First-principles data

Within PBEsol+DMFT, a substitutional Te impurity at the P site in CrCoP (Pnma, #62) (1-in-8 replacement) is found to have a largest screened d-shell local moment in the paramagnetic phase of 1.851 μB and a maximum instantaneous local moment of a d shell of 2.624 μB. Within PET-OMat-S (machine-learned potential), Li₂CaBr₄ (C2/m, #12) is found to have an enthalpy of formation of -1.9 eV atom⁻¹.